First-principles data

* Sr4Mg2SbAs3 [Cm]: DFT-PBEsol (remark: doubtful) electron effective mass m* 0.31 m_0
* CaTeF6 [C2/m]: DFT (r2SCAN) (remark: doubtful) electron effective mass m* 1.20 m_0
* Al₄P₂AsSb [Amm2, orthorhombic]: DFT (r2SCAN) electron effective mass m* 0.28 m_0
* BeCdZn2Te4 [P-4m2]: mTASK electron effective mass m* 0.18 m_0